Computed values

An O atom (bonded to 3 In and 1 Zn; 2.60 Å from the defect) at interstitial H (charge -1; as H on metal; nearest metals Zn at 1.8 Å, In at 1.9 Å, In at 2.8 Å, Ga at 2.8 Å and In at 3.1 Å) in InGaZnO<sub>4</sub> in a low-density amorphous state at 5.24 g/cm³ was studied in HSE06 on r2SCAN geometries (remark: such values missed their lab check; a learned potential made the glass; usually not the lowest form at this charge), where its NQCC C_Q for ¹⁷O equals 3.34 MHz.